Computed values

DFT-r2SCAN run on AgW6Se8 (space group #148) finished: volume = 21.1 Å³ per atom
PET-OMAD-S (machine-learned potential) run on PbTlBr3 (space group #62) finished: volume = 32.1 Å³ per atom